Calculated properties

r²SCAN+rVV10 predicts that Cs₂Au₂ThSe₄ (C2/m) has an absolute value of the nuclear quadrupole coupling constant of thorium of 1308 MHz and a highest-frequency Th NQR line of 389 MHz.
DFT (r2SCAN) gives LiScGe₂O₆ (P2₁/c) an absolute value of the nuclear quadrupole coupling constant of scandium of 8.22 MHz and a highest-frequency Sc NQR line of 1.73 MHz.
r²SCAN+rVV10 gives K₂B₂Se₇ (C2/c) an absolute value of the nuclear quadrupole coupling constant of boron of 0.224 MHz and a highest-frequency B NQR line of 0.124 MHz.
DFT (r2SCAN) gives Ti₂CoIr₂AuAl₂ (P4̄m2) an absolute value of the nuclear quadrupole coupling constant of cobalt of 10.1 MHz, a highest-frequency Co NQR line of 2.15 MHz, an Al-site V_zz of 0.26 ×10²¹ V/m², an EFG asymmetry parameter η at the Al site of 0.56, an absolute value of the nuclear quadrupole coupling constant of aluminum of 0.919 MHz and a highest-frequency Al NQR line of 0.262 MHz.
r²SCAN+rVV10 predicts that Ti2AsSe6 (C2/m) has an absolute value of the nuclear quadrupole coupling constant of arsenic of 31.6 MHz and a highest-frequency As NQR line of 16.0 MHz.
r²SCAN+U predicts that MgVF₄ (Cmmm) has an absolute value of the nuclear quadrupole coupling constant of vanadium of 0.798 MHz and a highest-frequency V NQR line of 0.161 MHz.
DFT (r2SCAN) predicts that Sc₁₂Ni₆In (Im3̄) has an absolute value of the nuclear quadrupole coupling constant of nickel of 27.7 MHz, a highest-frequency Ni NQR line of 15.1 MHz and an In-site V_zz of 0.00 ×10²¹ V/m².
r²SCAN+U gives Cs₄LiPu₃O₁₂ (I4/m) an absolute value of the nuclear quadrupole coupling constant of lithium of 0.047 MHz and a highest-frequency Li NQR line of 0.023 MHz.
DFT (r2SCAN) predicts that Sc₂TiAl₃ (P6₃/mmc) has an absolute value of the nuclear quadrupole coupling constant of titanium of 10.9 MHz, a highest-frequency Ti NQR line of 2.34 MHz, an Al-site V_zz of -2.53 ×10²¹ V/m², an EFG asymmetry parameter η at the Al site of 0.64, an absolute value of the nuclear quadrupole coupling constant of aluminum of 8.95 MHz and a highest-frequency Al NQR line of 2.51 MHz.
r²SCAN+U predicts that ZnNiSnO(PO₄)₂ (Pnma) has an absolute value of the nuclear quadrupole coupling constant of nickel of 17.6 MHz, a highest-frequency Ni NQR line of 9.33 MHz, a Sn-site V_zz of 11.3 ×10²¹ V/m² and an EFG asymmetry parameter η at the Sn site of 0.33.
DFT (r2SCAN) gives KTaSi₃O₉ (P6̄c2) an absolute value of the nuclear quadrupole coupling constant of tantalum of 402 MHz, a highest-frequency Ta NQR line of 86.2 MHz, a Si-site V_zz of 2.06 ×10²¹ V/m² and an EFG asymmetry parameter η at the Si site of 0.22.
DFT (r2SCAN) gives Mn₂Pd₅Ga (Pbam) an absolute value of the nuclear quadrupole coupling constant of gallium of 17.0 MHz and a highest-frequency Ga NQR line of 8.55 MHz.
DFT (r2SCAN) gives ScV₆Sn₄ (R3̄m) an absolute value of the nuclear quadrupole coupling constant of vanadium of 6.10 MHz and a highest-frequency V NQR line of 1.30 MHz.
DFT (r2SCAN) predicts that Pt₆AlGe (I4̄2m) has an absolute value of the nuclear quadrupole coupling constant of germanium of 32.1 MHz and a highest-frequency Ge NQR line of 5.36 MHz.
r²SCAN+U gives Sr₂TaMoO₆ (Fm3̄m) an absolute value of the nuclear quadrupole coupling constant of tantalum of 21.8 MHz, a highest-frequency Ta NQR line of 4.68 MHz, a Mo-site V_zz of -0.093 ×10²¹ V/m², an EFG asymmetry parameter η at the Mo site of 0.00, an absolute value of the nuclear quadrupole coupling constant of molybdenum of 0.050 MHz and a highest-frequency Mo NQR line of 0.015 MHz.
DFT (r2SCAN) predicts that Li₂CaZrS₄ (P2/m) has an absolute value of the nuclear quadrupole coupling constant of zirconium of 30.6 MHz and a highest-frequency Zr NQR line of 9.15 MHz.